{"formula": "hexagonal WMoS2Se2", "sg": "No. 187", "case": "antimony-on-selenium substitution (Sb_Se), 1 in every 8 substituted", "xc": "SevenNet-l3i5+D3(BJ) (machine-learned potential)", "energy of substitution [eV]": 1.46}
{"formula": "rhombohedral InGa2AlO6", "sg": "No. 146", "case": "zinc-on-aluminum substitution (Zn_Al), 1 in every 4 substituted", "xc": "PBE", "energy of substitution [eV]": 5.63}
{"formula": "orthorhombic Au2PbP2", "sg": "No. 63", "case": "sulfur-on-phosphorus substitution (S_P), 1 in every 12 substituted", "xc": "PBE", "energy of substitution [eV]": 1.01}
{"formula": "monoclinic B4N3P", "sg": "No. 8", "case": "silicon-on-boron substitution (Si_B) (next to 2 N), 1 in every 16 substituted", "xc": "MACE-MPA-0 (machine-learned potential)", "energy of substitution [eV]": 2.45}
{"formula": "rhombohedral InGa4N5", "sg": "No. 160", "case": "silicon-on-gallium substitution (Si_Ga) (site 2 of 4), 1 in every 12 substituted", "xc": "PBE", "energy of substitution [eV]": -0.30}
{"formula": "rhombohedral NaLiTa2O6", "sg": "No. 146", "case": "lead-on-sodium substitution (Pb_Na), 1 in every 4 substituted", "xc": "PBE", "remark": "doubtful", "energy of substitution [eV]": 3.35}
{"formula": "monoclinic GeSi2N4", "sg": "No. 6", "case": "carbon-on-nitrogen substitution (C_N) (site 4 of 8), 1 in every 16 substituted", "xc": "MACE-MPA-0 (machine-learned potential)", "energy of substitution [eV]": 2.69}
{"formula": "trigonal Sn3Si5", "sg": "No. 156", "case": "phosphorus-on-silicon substitution (P_Si) (site 4 of 5), 1 in every 20 substituted", "xc": "LAK", "remark": "doubtful: it includes the strain energy of another functional's geometry", "energy of substitution [eV]": 0.03}